Simulation summary

crystal & system & theory & remark & result \\
\hline
P at the Σ11 (113)[1-10] symmetric tilt grain boundary in fcc Ir & substituting for Ir, 8.16 solute atoms per nm² & PBEsol + spin-orbit coupling + Landauer transport & the same calculation in r2SCAN missed its lab check on pure metals' clean boundaries; the solute changed the boundary's structure; may not be converged & specific resistance added to the clean boundary's 0.351 fΩ m²; specific resistance 0.680 fΩ m²; mean electron reflection probability 56.9 %; Landauer conductance per area 0.8367 ×10¹⁵ S/m² \\
amorphous gallium zinc oxide with an atomic Ga:Zn ratio of 1:5 & Zn atom (bonded to 4 O; 3.97 Å from the defect) at an O vacancy holding two H (charge +2; as one H on metal and a hydroxyl; the missing O was bonded to 4 Zn; nearest metals Zn at 2.1 Å, Zn at 2.2 Å, Zn at 2.3 Å, Zn at 2.8 Å and Zn at 3.7 Å) & r²SCAN & not checked against measurements; a learned potential made the glass; without the cell's charged background, about 0.2 eV higher per unit of positive charge; with the core hole its sign may differ & initial-state Zn 1s binding-energy shift (relative to its element's mean in the defect-free film) 0.15 eV; initial-state Zn 1s binding-energy shift (relative to the same atom without the defect) 0.07 eV \\
the gas-phase ion-pair formation e⁻ + SiCl2(NH2)2 → SiCl2(NH2)⁺ + NH2⁻ + e⁻ & - & ωB97M-V//ωB97X-D3(BJ) & not checked against measurements & thermochemical threshold energy at 0 K 11.03 eV \\
Mo(CO)6 on unpassivated TiN(100) & associative (non-dissociative) adsorption at 0.86 nm⁻² & r2SCAN+rVV10 & this method missed its lab check & adsorption energy (negative if bound) -1.65 eV \\
gas-phase dissociation Cu(acac)(CNMe) → Cu(CNMe) + acac & CNMe: methyl isocyanide, acac: acetylacetonato & PBE0-D3(BJ)//ωB97X-D3(BJ) & not checked against measurements & bond dissociation energy at 0 K 4.35 eV \\
single Ru adatom on Mo(110) with 0.25 ML Ti substituted into the top layer & - & PBEsol & the same calculation in r2SCAN+rVV10 missed its lab check on metal adatoms; the added element's arrangement is assumed & adsorption energy from the free atom (negative if bound) -7.221 eV \\
the reaction CH3C(C)CC(CH)CH3* → CH3C(C)CH* + CH3CC* on Ru(10-11) & - & optB88-vdW//rev-vdW-DF2 & not checked against measurements & reaction energy (each species adsorbed separately) -0.41 eV \\
gas-phase dissociative electron attachment e⁻ + GaH3(NMe3) → GaH3⁻ + NMe3 & - & B2GP-PLYP-D3(BJ)//ωB97X-D3(BJ) & not checked against measurements & thermochemical threshold energy at 0 K 0.92 eV \\
AlN (wurtzite), Y content 8.33% of cation sites & (0001) growth plane, -3% biaxial strain, disorder represented by a single quasi-random Al$_{44}$Y$_4$N$_{48}$ supercell & r2SCAN+rVV10 & not checked against measurements & lattice constant a 3.071 Å; lattice constant c 5.123 Å \\
baddeleyite-type HfO$_2$ & F–F defect pair (F$_{\mathrm{i}}$–F$_{\mathrm{O}}$), charge -1, spin 1/2, on the O site with 3 Hf at a mean 2.08 Å, about C1 symmetry, nucleus: O with 4 Hf at 2.12 to 2.30 Å, 2.12 Å from the atom with the most spin & HSE06 & - & isotropic ¹⁷O hyperfine coupling a -2.89 MHz; axial ¹⁷O hyperfine coupling b (A∥ = a + 2b) -5.57 MHz; quadrupole coupling eQVzz/h of ¹⁷O 0.29 MHz; field-gradient asymmetry η 0.63; net spin on the atom (in its Voronoi cell) 0.078 electrons; net p spin on the atom (in its PAW sphere) 0.016 electrons \\
gas-phase silylation reaction AlF$_3$ + SiH$_2$Cl$_2$ → Al(SiHCl$_2$)F$_2$ + HF & - & transition-state theory with Eckart tunneling on ωB97M-V//ωB97X-D3(BJ) & not checked against measurements & log10 of the reaction probability per collision (100 °C, high-pressure limit) -28.3; log10 of the reaction probability per collision (200 °C, high-pressure limit) -23.2; log10 of the reaction probability per collision (300 °C, high-pressure limit) -19.9; log10 of the reaction probability per collision (400 °C, high-pressure limit) -17.5 \\
hexagonal La$_2$O$_3$ & F–vacancy pair moving on the O sublattice, path: the lowest for long-range travel within one plane, charge +3 & r²SCAN & the pair may not be bound; a rival form or path lies close; not checked against measurements & lowest principal value of the saddle's elastic dipole less the ground state's orientation average (positive if it expands the crystal) 0.9 eV; middle principal value of the saddle's elastic dipole less the ground state's orientation average (positive if it expands the crystal) 4.1 eV; highest principal value of the saddle's elastic dipole less the ground state's orientation average (positive if it expands the crystal) 5.9 eV \\